{"formula": "interstitial O in a stack of monoclinic HfO2(010) between Mo(110) electrodes with 5.6 more O per nm²", "case": "in monoclinic HfO₂, 10.1 Å from the outermost electrode plane at interface 1, 9.4×10¹³ cm⁻²", "xc": "HSE", "remark": "one site in one model; the defect moves or rebonds away from this site", "defect charge state in electronic equilibrium with the electrode [e]": -2, "Bader charge transfer from defect to electrode, in electrons gained by the electrode": -0.83, "shortest bond length of the O atom, to Hf [Å]": 2.03, "Bader charge of the O atom [e]": -1.35}
{"formula": "H on O's site in a stack of monoclinic HfO2(010) between TiN(001) electrodes", "case": "9.9 Å from the electrode's outer plane at interface 1, in the monoclinic HfO2, at a site bonded to 3 Hf, 9.4×10¹³ per cm²", "xc": "LAK", "remark": "one site in one model", "defect charge state in electronic equilibrium with the electrode [e]": 1, "Bader charge transfer from defect to electrode, in electrons gained by the electrode": 0.44, "Bader charge of the H atom [e]": -0.66}
{"formula": "an O vacancy in a stack of amorphous SiO2 between TaN(001) electrodes with 4.0 more O per nm²", "case": "5.9 Å from the electrode's outer plane at interface 1, in the amorphous SiO2, at a site bonded to 2 Si, 8.0×10¹³ per cm²", "xc": "HSE", "remark": "one site in one model", "defect charge state in electronic equilibrium with the electrode [e]": 0.00, "Bader charge transfer from defect to electrode, in electrons gained by the electrode": 0.01, "minimum Si–Si separation across the vacancy [Å]": 2.17}
{"formula": "La on Hf's site in a stack of orthorhombic Hf0.5Zr0.5O2 between TiN(111) electrodes with 5.6 more O per nm²", "case": "7.7 Å from the electrode's outer plane at interface 1, in the orthorhombic Hf0.5Zr0.5O2, at a site bonded to 7 O, 6.3×10¹³ per cm²", "xc": "LAK", "remark": "one site in one model; the oxide holds a little charge at the Fermi level", "defect charge state in electronic equilibrium with the electrode [e]": -2}
{"formula": "O vacancy in an Mo(110)-electrode stack of amorphous Al₂O₃ holding 6.2 more O per nm²", "case": "within the amorphous Al₂O₃ layer, d = 6.0 Å from the electrode's outermost plane, interface 1, 3 Al neighbours, 8.9×10¹³ cm^-2", "xc": "HSE", "remark": "one site in one model", "defect charge state in electronic equilibrium with the electrode [e]": 2, "minimum Al–Al separation across the vacancy [Å]": 3.35}
{"formula": "oxygen vacancy defect in an amorphous HfO₂ capacitor with top and bottom Ru(0001) electrodes", "case": "within the amorphous HfO₂ layer, d = 7.3 Å from the electrode's outermost plane, interface 2, 4 Hf neighbours, 10.5×10¹³ cm^-2", "xc": "HSE", "remark": "one site in one model; includes another atom's leaving its site; run without spin", "defect charge state in electronic equilibrium with the electrode [e]": 2, "Bader charge transfer from defect to electrode, in electrons gained by the electrode": 0.79, "minimum Hf–Hf separation across the vacancy [Å]": 3.69}
{"formula": "O vacancy in an Mo(110)-electrode stack of amorphous SiO₂ holding 1.8 more O per nm²", "case": "within the amorphous SiO₂ layer, d = 7.7 Å from the electrode's outermost plane, interface 2, 2 Si neighbours, 8.9×10¹³ cm^-2", "xc": "r²SCAN", "remark": "one site in one model", "defect charge state in electronic equilibrium with the electrode [e]": 0.00, "Bader charge transfer from defect to electrode, in electrons gained by the electrode": -0.04, "minimum Si–Si separation across the vacancy [Å]": 2.41}
{"formula": "an O vacancy in a stack of amorphous Al2O3 between W(110) electrodes with 6.2 more O per nm²", "case": "7.5 Å from the electrode's outer plane at interface 1, in the amorphous Al2O3, at a site bonded to 3 Al, 8.8×10¹³ per cm²", "xc": "r²SCAN", "remark": "one site in one model", "defect charge state in electronic equilibrium with the electrode [e]": 2, "minimum Al–Al separation across the vacancy [Å]": 3.31}